DFT results

Formula  Space group  Functional  Result
orthorhombic Cd1 Hg2 S1 Se2  Cmc2₁, No. 36  PET-OMat-S (machine-learned potential)  mean atomic volume 29.2 Å3/atom
trigonal Al3 Pt1 Ti2  P3m1, No. 156  DFT (PBEsol)  bulk modulus 121 GPa